[DFT-r2SCAN] monoclinic Sn3Se4 [C2/m, No. 12]: D(E) averaged from about 0.2 eV below to about 0.2 eV above E_F = 0.383 states/eV per atom
[r2SCAN-L] tetragonal Zn2GaZr [I4/mmm, No. 139], in the unit cell of ZrGaAl2: D(E) averaged from about 0.2 eV below to about 0.2 eV above E_F = 0.749 states/eV per atom, avg. Fermi velocity v_F = 4.467 10⁵ m/s
[r2SCAN+SOC] tetragonal Au2KP2 [I4/mmm, No. 139], in the unit cell of KRh2P2: D(E) averaged from about 0.2 eV below to about 0.2 eV above E_F = 0.555 states/eV per atom
[DFT-PBEsol] tetragonal Al4Ga3ZnSr2 [P-4m2, No. 115]: D(E) averaged from about 0.2 eV below to about 0.2 eV above E_F = 0.198 states/eV per atom
[DFT-r2SCAN] rhombohedral Sc2GeSe [R-3m, No. 166], strained +2.25% in shear between [0001] and [1-100]: D(E) averaged from about 0.2 eV below to about 0.2 eV above E_F = 0.160 states/eV per atom, avg. Fermi velocity v_F = 5.555 10⁵ m/s, strain energy = 2.090 meV atom⁻¹, τ_shear = 1.446 GPa
[SCAN] ZnMg3 [P-6m2]: D(E) averaged from about 0.2 eV below to about 0.2 eV above E_F = 0.348 states/eV per atom, avg. Fermi velocity v_F = 9.146 10⁵ m/s
[DFT-PBEsol] MgScRuCu [F-43m]: D(E) averaged from about 0.2 eV below to about 0.2 eV above E_F = 0.320 states/eV per atom, avg. Fermi velocity v_F = 3.991 10⁵ m/s, Voigt–Reuss–Hill shear modulus = 40.56 GPa, E_VRH = 109.0 GPa, elastic tensor component C11 = 142.2 GPa, elastic tensor component C12 = 102.6 GPa
[DFT-HSE06] Zr3HfZn4 [P4/mmm]: D(E) averaged from about 0.2 eV below to about 0.2 eV above E_F = 0.186 states/eV per atom
[r2SCAN+SOC] orthorhombic Ag4ScY [Cmmm, No. 65]: D(E) averaged from about 0.2 eV below to about 0.2 eV above E_F = 0.383 states/eV per atom
[mBEEF] hexagonal VNb4C2N3 [P-6m2, No. 187]: D(E) averaged from about 0.2 eV below to about 0.2 eV above E_F = 0.479 states/eV per atom
[DFT-HSE06] PdSb2 [Fm-3m]: D(E) averaged from about 0.2 eV below to about 0.2 eV above E_F = 0.259 states/eV per atom, avg. Fermi velocity v_F = 7.729 10⁵ m/s
[DFT-HSE06] TiVN [P4/mmm], on the lattice of TiTaN: D(E) averaged from about 0.2 eV below to about 0.2 eV above E_F = 0.287 states/eV per atom, avg. Fermi velocity v_F = 3.285 10⁵ m/s